Simulation summary

Compound & Method & Remark & Energy relative to the P31c phase [meV per atom] \\
\hline
cubic Si$_{3}$N$_{4}$ & PBE+D3(BJ) & doubtful: it includes the strain energy of another functional's geometry & 23.56 \\